Calculations on a neutral Ir-site vacancy (site 1 of 3) in CuIr4La2Si3 (space group P-4m2) (30-atom cell) with SOGGA yield an average DOS within approximately ±0.4 eV of the Fermi level of 0.562 states/eV per atom.

Calculations on the In5NiRh4(110) surface (space group P4/mmm) (4.4 Å film) with SevenNet-l3i5 (machine-learned potential) yield an E_surf of 0.97 J/m².